Within HSE06 ΔSCF on r2SCAN+rVV10 geometries, a C atom (in a molecule with no bond to the surface; bonded to 3 H and O) of intact adsorbed Hf(MeCp)2Me(OMe) on hydroxylated α-cristobalite SiO2(101) (single silanols, 4.9 OH/nm²) (areal coverage of 0.61 per square nanometer) (remark: its lab check passed, but had no case like this) is found to have a core-level C 1s binding energy (from the vacuum level of the adsorbate-free surface, calibrated to one measured line) of 291.55 eV.